With r²SCAN+rVV10, we obtain for polar orthorhombic (Pca21) HfO2 with N on 3.12% of the anion sites and compensating vacancies on 1.56% of the O sites ((111) film strained -2% biaxially, Hf32O61N2 model cell, O migrating across the cation planes during uniform switching via Pbcm) (remark: this method missed its lab check; real films switch at far lower fields) an intrinsic coercive field from the maximum slope of the switching path, forward of 19.4 MV/cm and an intrinsic Ec from the steepest slope of the path (backward) of 19.0 MV/cm. Calculations on Ca/Si co-substituted wurtzite GaN with cation-site fractions of 8.33% Ca and 8.33% Si (Ga40Ca4Si4N48 SQS (one configuration), (0001) film strained biaxially by 0%, homogeneous +P to -P or reverse switching through the layered hexagonal structure) with PBEsol (remark: the same calculation in r2SCAN+rVV10 missed its lab check; real films switch at far lower fields) yield an intrinsic coercive field from the maximum slope of the switching path, forward of 40.2 MV/cm and an intrinsic Ec from the steepest slope of the path (backward) of 39.1 MV/cm.